Computed values

Task: estimate the DFT (PBEsol) result for a neutral vacancy on the vanadium sublattice in tetragonal SbVO4 (I41md, tetragonal) (24 atoms per supercell).
Answer: electronic density of states near the Fermi level (within about 0.4 eV) 0.181 states/eV per atom, spin polarization near E_F 65.29 %, total magnetization of the cell 2.933 μB and highest spin moment of any atom 0.940 μB

Q: What does DFT (PBEsol) give for tetragonal RaLi2GeSe4(100) (I-42m, tetragonal) (film 7.0 angstroms in thickness)?
A: The specific surface energy is 0.38 J/m^2.